{"compound": "vlodavetsite (Ca2Al(SO4)2ClF2·4H2O)", "method": "r²SCAN", "remark": "without LO-TO splitting", "highest zone-center phonon frequency [cm-1]": 3500}